Calculated properties

| Formula | System | Functional | Remark | (-1/-2) charge transition level above the VBM of In<sub>0.5</sub>Ga<sub>0.5</sub>As [eV] |
|---|---|---|---|---|
| As dangling bond (backed by one As, one Ga and one In) with added OH near the interface of Al<sub>2</sub>O<sub>3</sub> on As-terminated In<sub>0.5</sub>Ga<sub>0.5</sub>As(001) | 1.3 Å into the In0.5Ga0.5As from interface 2, the lower As-terminated (001) face of In0.5Ga0.5As against Al2O3 | r²SCAN | one site in one model; one charge is only metastable; a lower structure may be missing; the passivant doesn't stay bonded at the defect; the defect moves or rebonds away from this site; its depth differs with its charge; the same calculation in HSE06 missed its lab check | -0.44 |